DFT results

* AlGaAs (Al content 93.75%)/In<sub>0.25</sub>Ga<sub>0.75</sub>As<sub>0.75</sub>P<sub>0.25</sub> heterojunction, strained to GaAs (001): HSE06 + spin-orbit coupling electron barrier from the first layer into the second -0.214 eV, hole barrier from the first layer into the second -0.526 eV, theoretical first layer's gap 1.97 eV, theoretical second layer's gap 1.23 eV
* body-centered tetragonal In (001)/tetragonal Nb<sub>4</sub>N<sub>5</sub> (100) junction, lattice match 3: r2SCAN+rVV10 work of separation 1.33 J/m², shortest distance across 2.39 Å, contact potential 0.898 eV
* Bi on Si(110): r2SCAN interface energy 0.643 J/m²
* trigonal CaZn<sub>2</sub>As<sub>2</sub> (0001) covered by cubic CdSe (111)A: r2SCAN+rVV10 with HSE06 band edges valence offset (film less substrate) -1.16 eV, conduction offset (film less substrate) -0.987 eV
* cubic K<sub>2</sub>O (110) covered by monoclinic Cu<sub>2</sub>SiS<sub>3</sub> (010): r2SCAN+rVV10 with HSE06 band edges valence offset (film less substrate) -0.287 eV, conduction offset (film less substrate) -0.996 eV
* ZrN/CdTe (001): r2SCAN with HSE06 band edges (remark: this method failed a lab check: a barrier's change between two contacts on one III–V crystal; this method failed a lab check: a barrier's change between two nitrides or other such compounds on Si or Ge) electron barrier 0.859 eV, hole barrier 0.384 eV
* Cu<sub>2</sub>WS<sub>4</sub>/BiITe bilayer: r2SCAN+rVV10 with HSE06 band edges electron barrier from the lower sheet into the upper 0.782 eV
* RuAl(110) on NaF(110) (rock salt structure): r2SCAN+rVV10 (remark: this method failed a lab check: a work of adhesion's change between two substrates) work of separation 0.560 J/m², work of adhesion (at most twice the metal's surface energy) 0.558 J/m², contact angle 142 degrees
* monoclinic Pb<sub>2</sub>(SO<sub>4</sub>)F<sub>2</sub> (space group No. 15): r2SCAN+rVV10 theoretical least direct gap 4.30 eV
* rhombohedral KLaO<sub>2</sub> (0001)/hexagonal InN (0001)A junction: r2SCAN+rVV10 work of separation 0.524 J/m², shortest distance across 2.88 Å, interface dipole -2.94 eV
* tetragonal TiAl (101)/trigonal SrMg<sub>2</sub>As<sub>2</sub> (0001) stack, lattice match 3: r2SCAN+rVV10 with HSE06 band edges (remark: this method failed a lab check: a barrier's change between two metals on one substrate) electron barrier 0.504 eV, hole barrier 1.35 eV
* trigonal Sb<sub>2</sub>Te (0001)/TaN (10-11) [P-6m2] junction: r2SCAN+rVV10 work of separation 2.67 J/m², shortest distance across 2.77 Å, contact potential 0.435 eV